Computed values

According to hybrid DFT (HSE06), CsAuO (space group Cmcm) has a calculated minimum direct band gap of 2.62 eV.
At the hybrid DFT (HSE06) level, KBaSeF (space group P4/nmm) shows a calculated minimum direct band gap of 3.31 eV and a crystal density of 4.12 g cm⁻³.
According to hybrid DFT (HSE06), Rb3As7 (space group Cc) has a calculated minimum direct band gap of 2.28 eV.
According to HSE06+D3, BiCmBr6 (space group R3) has a calculated minimum direct band gap of 4.56 eV and a crystal density of 5.80 g cm⁻³.